Q: What does PET-OMat-S (machine-learned potential) give for NiCoB in Ima2, orthorhombic ((001) in-plane biaxial strain of +1.6%)?
A: The E_strain is 5.171 meV atom⁻¹ and the mean in-plane normal stress in the tension-positive convention is 5.963 GPa.

Q: What does PW91 give for FeAl3Co4 in P4/mmm, tetragonal?
A: The density of states within about 0.2 eV of the Fermi energy is 0.388 states/eV per atom, the spin polarization near EF is 52.45 % and the largest atomic spin magnetic moment is 2.817 μ_B.

Task: estimate the GGA-PBE result for CoRuSi4 in R-3m, rhombohedral.
Answer: density of states within about 0.2 eV of the Fermi energy 0.330 states/eV per atom

Q: What does MEAM (force field) give for Ni7Co2Fe2Mn in P-4m2, tetragonal?
A: The bulk modulus B is 188 GPa.

Q: What does SevenNet-0 (machine-learned potential) give for ZnSiO3 in Pnma (remark: without LO-TO splitting)?
A: The highest phonon wavenumber at q = 0 (without LO–TO splitting) is 837 cm⁻¹.

Task: estimate the PET-OMat-S (machine-learned potential) result for TaW2 in P-3m1, trigonal.
Answer: minimum optical phonon frequency ω_min at the Γ point (imaginary modes negative) 143.4 cm⁻¹

Q: What does RPBE give for Mn2PdZn in P4/mmm (remark: not the ground state)?
A: The total magnetic moment per atom is 1.97 μB/atom.

Task: estimate the GGA-PBEsol result for SnSi3 in P-4m2, tetragonal (remark: without LO-TO splitting).
Answer: highest phonon wavenumber at q = 0 (without LO–TO splitting) 454 cm⁻¹

Q: What does PBE0@PBE give for SnHfLaNaO6 in I-4, tetragonal (ε_[110] = +1.6%, uniaxial)?
A: The theoretical band gap is 6.84 eV.

Task: estimate the SevenNet-0 (machine-learned potential) result for Mn6GaSnC2 in P4/mmm.
Answer: E_f -0.11 eV atom⁻¹

Task: estimate the GGA-PBE result for Co2Fe3 in C2/m, monoclinic (+2% biaxial strain parallel to (010), zero out-of-plane strain).
Answer: average nearest-neighbour interatomic distance 2.481 Å, smallest first-neighbour distance of cobalt 2.480 Å and maximum first-shell bond length around cobalt 2.509 Å

Task: estimate the LDA+SOC result for Ga2PAs in Pmn2_1, orthorhombic ((001) in-plane biaxial strain of +2%).
Answer: CBM effective mass 0.05 m_e

Task: estimate the GGA-PBE result for ZnCd2Te3 in I-4m2, tetragonal ((001) in-plane biaxial strain of -3%) (remark: doubtful).
Answer: E_strain 9.289 meV atom⁻¹

Task: estimate the DFT-LDA result for a 2D sheet of GaSb3SeTe5.
Answer: theoretical band gap 0.17 eV

Q: What does GGA-PBE give for Al2GaLaO6 in R3, rhombohedral?
A: The unit cell dimension a is 5.231 Å, the c is 13.58 Å, the mass density is 5.550 g/cm3 and the average nearest-neighbour interatomic distance is 1.974 Å.

Q: What does r²SCAN give for NbScSr2O6 in P4/mmm, tetragonal?
A: The theoretical direct gap Eg,dir is 1.257 eV.

Q: What does PET-OMat-S (machine-learned potential) give for δ-Ni2Al3 in P-3m1?
A: The E_f is -0.61 eV atom⁻¹.
Experimentally, it has a formation enthalpy of -282.4 kJ/mol (hexagonal, 298 K).

Task: estimate the GGA-PBEsol result for a sheet of ZrSeTe (on the lattice of MoSeTe).
Answer: density of states within about 0.2 eV of the Fermi energy 1.032 states/eV per atom

Task: estimate the HSE06@PBE result for a sheet of GeBiSbTe4 (+3% uniaxial strain along a shortest lattice vector).
Answer: theoretical band gap 0.61 eV

Q: What does PBE+D3(BJ) give for CdI2-type stannic selenide (+1.5% [1-100] uniaxial strain, lateral dimensions fixed)?
A: The E_strain is 1.629 meV atom⁻¹ and the stress along the uniaxial loading direction (positive for tension) is 1.497 GPa.

Task: estimate the DFT-LDA result for 3C-gallium monophosphide.
Answer: mass density 4.278 g/cm3, average nearest-neighbour interatomic distance 2.333 Å, unit cell dimension a 5.387 Å and ⟨d⟩ from the Ga site to its 4 NNs 2.333 Å
When GaP (F-43m) is measured, the density is 4130 kg/m³ (cubic -43m) and a = 5.45 Å (300 K).

Q: What does GGA-PBE give for Ga2InP2Sb in Imm2, orthorhombic?
A: The minimum optical phonon frequency ω_min at the Γ point (imaginary modes negative) is 79.43 cm⁻¹.

Task: estimate the r²SCAN result for Sn2VSc in Pmn2_1, orthorhombic (magnetic ordering: ferromagnetic).
Answer: density of states within about 0.2 eV of the Fermi energy 0.409 states/eV per atom, spin polarization near EF -35.58 % and largest atomic spin magnetic moment 1.796 μ_B

Q: What does GGA-PBEsol give for Al2CaSrO6 in P4/mmm, tetragonal (fixed SrCaFe2O6 cell)?
A: The density of states within about 0.2 eV of the Fermi energy is 0.627 states/eV per atom.

Task: estimate the r²SCAN result for Cd2SeTe in R3m, rhombohedral.
Answer: minimum optical phonon frequency ω_min at the Γ point (imaginary modes negative) 30.84 cm⁻¹

Q: What does GGA-PBE give for Mg2STe in R3m, rhombohedral?
A: The cell volume per atom is 28.3 Å³ per atom.

Q: What does HSE give for WMoCaBaO8 in I-4, tetragonal?
A: The theoretical direct gap Eg,dir is 5.334 eV.

Task: estimate the GGA-PBE result for Li2GaAlO4 in C2/m (+2% biaxial strain in the (001) plane).
Answer: cell volume per atom 9.0 Å³ per atom

Q: What does DFT-LDA give for V2NbN3 in P-6 (+2.25% biaxial strain in the (0001) plane)?
A: The cell volume per atom is 10.0 Å³ per atom.

Task: estimate the GGA-PBE result for NiPdCo2Ge4 in Pm, monoclinic.
Answer: cell volume per atom 14.2 Å³ per atom

Q: What does GW (G0W0@PBEsol) give for 2H delafossite silver aluminium oxide (+4.5% biaxial strain parallel to (0001), zero out-of-plane strain)?
A: The theoretical direct gap Eg,dir is 4.033 eV.

Task: estimate the GGA-PBE result for AlLu2YN4 in R3m, rhombohedral.
Answer: cell volume per atom 12.6 Å³ per atom